First-principles data

HfZrN2 (P4/mmm)
functional: r2SCAN meta-GGA
shortest Hf–N bond length: 2.28 Å
shortest Zr–N bond length: 2.28 Å

Sr3Fe2ScO9 (P-3m1)
functional: r2SCAN+U
electron occupation of the 3d subshell per iron atom: 5.6
Fe 3d-band center vs. E_F (occupied states): -5.83 eV
electron occupation of the 3d subshell per scandium atom: 1.3
Sc 3d-band center vs. E_F (occupied states): -3.02 eV
electron occupation of the 2p subshell per oxygen atom: 5.1
O 2p-band center vs. E_F (occupied states): -2.35 eV

Pd₂Y₅As (I4/mcm)
functional: r2SCAN meta-GGA
calculated band gap: 0.0 eV

K₂SeF₆ (P-3m1)
functional: HSE06 hybrid DFT
calculated band gap: 5.3 eV

Sn₂Sr₃Si₂ (Immm)
functional: r2SCAN meta-GGA
smallest silicon–silicon separation d_min: 2.39 Å
shortest Sn–Si bond length: 2.68 Å
shortest Sr–Si bond length: 3.35 Å

Zn₅RhNi₄ (P4/mmm)
functional: r2SCAN meta-GGA
unscreened Drude plasma energy: 4.94 eV
minimum unscreened plasma energy over polarizations: 4.22 eV
ħω of the lowest plasmon: 13.73 eV
plasmonic quality factor −ε_1/ε_2 at 633 nm: 0.45
total solar absorptance of an opaque surface: 37 %
visible light transmittance of a 10 nm film: 32 %

Au₃AgMg₂ (P4/mmm)
functional: r2SCAN meta-GGA
remark: metallic, and in good metals electrons carry most of the heat
ratio of bulk modulus to shear modulus: 4.07
longitudinal wave velocity: 3.38 km/s
transverse elastic wave velocity v_t: 1.45 km/s
average sound speed v_avg: 1.64 km/s
Debye temp.: 188 K
theoretical minimum κ_L: 0.52 W/(m K)

Be₂KP₃O₁₀ (C2/c)
functional: r2SCAN+SOC
VB spin splitting: 0.00 meV
spin-splitting parameter α of the valence band: 0.00 eV Å
conduction-band spin splitting: 0.00 meV
k-linear conduction-band spin-splitting coefficient: 0.00 eV Å

Nb₅SiB₂ T2 phase
functional: r2SCAN meta-GGA
smallest boron–boron separation d_min: 1.99 Å
shortest Nb–B bond length: 2.41 Å
shortest Nb–Si bond length: 2.66 Å

CeNa₂CsBr₈ (P2/m)
functional: r2SCAN+rVV10
shortest Ce–Br bond length: 2.78 Å
shortest Na–Br bond length: 2.90 Å
smallest bromine–bromine separation d_min: 3.02 Å
shortest Cs–Br bond length: 3.53 Å

Li3(NH2)2I (Cmc21)
functional: r2SCAN meta-GGA
electron occupation of the 2p subshell per nitrogen atom: 4.6
N 2p-band center vs. VBM (occupied states): -2.58 eV
electron occupation of the 1s subshell per hydrogen atom: 0.4
H 1s-band center vs. VBM (occupied states): -5.34 eV
electron occupation of the 5p subshell per iodine atom: 5.6
I 5p-band center vs. VBM (occupied states): -1.29 eV

Pt2SnSi (Pmmn), 119Sn Mössbauer spectrum
functional: r2SCAN meta-GGA
isomer shift at Sn nuclei (CaSnO₃ or SnO₂ standard): 1.91 mm/s
ΔE_Q(Sn): -0.51 mm/s
V_zz at the Sn nucleus: 5.62 ×10²¹ V/m²
η of the EFG at Sn: 0.75